First-principles data

compound  symmetry  method  result  experimental value
Rb2MnCrO4  I-4  DFT (r2SCAN)  crystallographic density D_x 4.18 g/cm^3; decomposition energy (negative if stable) 39 meV per atom; energy of cohesion 4.43 eV/atom  -
GdCdAlTiO6  #2  r²SCAN+U  crystallographic density D_x 6.83 g/cm^3; decomposition energy (negative if stable) 7 meV per atom  -
Ti2Ni2InSb  #160  DFT (r2SCAN)  crystallographic density D_x 7.22 g/cm^3; energy of cohesion 4.42 eV/atom; density of states at the Fermi energy 0.301 per eV per atom  -
GdBiTe3  #160  r²SCAN+rVV10  crystallographic density D_x 7.13 g/cm^3; decomposition energy (negative if stable) 30 meV per atom; energy of cohesion 3.80 eV/atom  -
Fe2GeO5  #141  r²SCAN+U  crystallographic density D_x 4.54 g/cm^3  -
NaBS2O8  P2/c  r²SCAN+rVV10  crystallographic density D_x 2.53 g/cm^3; decomposition energy (negative if stable) -17 meV per atom; energy of cohesion 4.83 eV/atom  -
Ba3BiI3  #221  DFT-PBE  crystallographic density D_x 4.67 g/cm^3; energy of cohesion 3.29 eV/atom  -
cubic lutetium pyrogermanate  -  DFT-PBEsol  crystallographic density D_x 8.53 g/cm^3  -
PdBi2  #205  DFT (r2SCAN)  crystallographic density D_x 11.21 g/cm^3; decomposition energy (negative if stable) 28 meV per atom; energy of cohesion 3.07 eV/atom; density of states at the Fermi energy 0.37 per eV per atom  PdBi2 (α, C2/m): density 11.65 g/cm³ (X-ray density)
Na3Fe2SbO6  #12  r²SCAN+U  crystallographic density D_x 4.84 g/cm^3; decomposition energy (negative if stable) -24 meV per atom  -
Cu2ZnSiTe4  #7  DFT (r2SCAN)  crystallographic density D_x 5.71 g/cm^3; decomposition energy (negative if stable) 10 meV per atom; energy of cohesion 3.10 eV/atom  Cu2ZnSiTe4 (tetragonal): density 5.795 g/cm³ (from X-ray cell)
rhombohedral cesium germanium tribromide  -  DFT (r2SCAN)  crystallographic density D_x 4.03 g/cm^3; energy of cohesion 2.95 eV/atom  -
LiAgH2  P42/mcm  r²SCAN+rVV10  crystallographic density D_x 4.03 g/cm^3; energy of cohesion 2.38 eV/atom  -
LiZnTeCl  #29  r²SCAN+D4  crystallographic density D_x 3.92 g/cm^3; decomposition energy (negative if stable) 111 meV per atom  -
FeAuF6  I4/m  r²SCAN+U  crystallographic density D_x 4.65 g/cm^3  -
Fe5O6F2  Imm2  DFT (r2SCAN)  crystallographic density D_x 4.62 g/cm^3; decomposition energy (negative if stable) 93 meV per atom; energy of cohesion 5.00 eV/atom  -